Simulation summary

formula  space group  case  theory  remark  surface energy per unit area [J/m^2]
GaCuZrSe₃ (110)  Cmcm  slab thickness = 10.8 Å  MS1  doubtful: it includes the strain energy of another functional's geometry  0.39
InIrO₄ (001)  P2/c  slab thickness = 10.6 Å  DFT (r2SCAN)  -  1.42
Mg4Au3In  R-3m  (10-10) surface, 5.4 Å film  HISS  doubtful: it includes the strain energy of another functional's geometry  0.78
double perovskite WNiCa₂O₆ (010)  -  slab thickness = 11.0 Å  hybrid DFT (HSE06)  -  1.33